Simulation summary

SnAt₂ [P6₃mc], 2D sheet, 1 layer; TASK; direction-averaged hole mass m_h (harmonic mean) 0.867 m_e
InSnI₃ [R3̄]; LDA; direction-averaged hole mass m_h (harmonic mean) 0.443 m_e
Ca₂TeCl₂ [P3̄m1]; HSE06 (remark: doubtful); direction-averaged hole mass m_h (harmonic mean) 0.595 m_e
K3Rb5Pd4S4Se4 [P1]; r2SCAN (remark: doubtful); direction-averaged hole mass m_h (harmonic mean) 1.298 m_e
HgAsP [R3m]; r2SCAN (remark: doubtful); direction-averaged hole mass m_h (harmonic mean) 0.323 m_e
MgZnGeO₄ [Imma]; vdW-DF-C09 (remark: doubtful); direction-averaged hole mass m_h (harmonic mean) 1.339 m_e
SnB2O3F2 [P31m]; mBEEF; direction-averaged hole mass m_h (harmonic mean) 1.608 m_e
ordered CsRb₀.₅KLi₀.₅Bi [R3m]; PBEsol (remark: doubtful); direction-averaged hole mass m_h (harmonic mean) 1.212 m_e
BaSrMgSi2O7 [P21]; PBEsol (remark: doubtful); direction-averaged hole mass m_h (harmonic mean) 4.801 m_e
CuCNSe [R3m]; r2SCAN; direction-averaged hole mass m_h (harmonic mean) 0.531 m_e
K3ScH5F [P1]; r2SCAN (remark: doubtful); direction-averaged hole mass m_h (harmonic mean) 2.108 m_e
ordered In₀.₅Al₀.₅P₀.₂₅As₀.₇₅ [Cmm2]; LDA; direction-averaged hole mass m_h (harmonic mean) 0.154 m_e
CaMg₂V₂O₈ [R3m]; r2SCAN (remark: doubtful); direction-averaged hole mass m_h (harmonic mean) 1.867 m_e
YAl₂InN₄ [C2/m]; PBEsol (remark: doubtful); direction-averaged hole mass m_h (harmonic mean) 1.005 m_e
RbCaF₃ [P4/mbm]; r2SCAN (remark: doubtful); direction-averaged hole mass m_h (harmonic mean) 4.163 m_e
BiInF₆ [R3̄]; PBEsol; direction-averaged hole mass m_h (harmonic mean) 1.230 m_e; shear modulus (VRH average) 12.71 GPa; Hill Young's modulus E_H 25.01 GPa; elastic modulus C11 22.80 GPa; elastic modulus C12 -10.69 GPa